DFT results

| Formula | Symmetry | Functional | Result |
|---|---|---|---|
| La₂Pt₈Sb | Amm2 | r2SCAN meta-GGA | DOS(E_F) 0.48 per eV per atom |
| Ba₂NiPt₃Sn₄ | P4̄m2 | r2SCAN meta-GGA | Bader partial charge averaged over Ba sites 1.30 e; Bader partial charge averaged over Ni sites -0.34 e; Bader partial charge averaged over Pt sites -1.28 e; Bader partial charge averaged over Sn sites 0.39 e |
| Mn2Co2RhIrAl2 | P-4m2 | r2SCAN meta-GGA | ρ × λ (worst axis) 25.0 ×10⁻¹⁶ Ω m²; transport spin polarisation 21 % |
| UIrS₄ | P2/m | r²SCAN+rVV10 | d_NN(Ir–S) 2.41 angstrom; d_NN(U–S) 2.57 angstrom |
| La₂RhPdGe₄ | Amm2 | r2SCAN meta-GGA | modulus of rigidity (G) 40.9 GPa; elastic modulus 108 GPa; Poisson's coefficient ν 0.32; crystallographic density D_x 7.73 g/cm³; bulk modulus B 101 GPa; A_U 0.23 |
| BaSbF₅ | Pbcm | r2SCAN meta-GGA | effective mass of holes in the c direction 2.3 m0; m_h* along a 3.5 m0; hole eff. mass (b direction) 3.5 m0 |
| TiCo₂Zn | P4/mmm | r2SCAN meta-GGA | net magnetization 0.0 μB/atom |
| La₂PtSn₂ | C2/m | r2SCAN meta-GGA | elastic constant C46 2.0 GPa |
| La₂Cu₄GaSi₃ | P4̄m2 | r2SCAN meta-GGA | d_NN(Cu–Si) 2.42 angstrom; d_NN(Cu–Ga) 2.46 angstrom; d_NN(La–Si) 3.17 angstrom |
| Sr₂Cu₄GeSi₃ | P4̄m2 | r2SCAN meta-GGA | volume-normalised absorption cross-section of a small spherical particle in water over 400–700 nm 27 μm²/μm³; volume-normalised absorption cross-section of a small spherical particle in water over 700–1350 nm 5.6 μm²/μm³ |
| NaCuPaS₃ | Cmcm | r2SCAN meta-GGA | m_h* along a 26 m0 |
| Ba₂AgZn₃Al₄ | P4̄m2 | r2SCAN meta-GGA | V/N 23 Å3/atom |